Computed values

Task: estimate the r²SCAN result for the (100) Ba4Ca5Sr4 surface (I4/m) (slab thickness = 14.8 Å).
Answer: E_surf 0.38 J/m2

Task: estimate the HSE result for Mg incorporated on the Si sublattice (Mg_Si) in BaSi2 (P6/mmm) (1 of 24 replaced) (remark: doubtful: the cells may differ in a second way, such as a distortion that only some of them made, so their differences needn't come from the stated change).
Answer: N(E) within ~0.4 eV of EF 0.361 states/eV per atom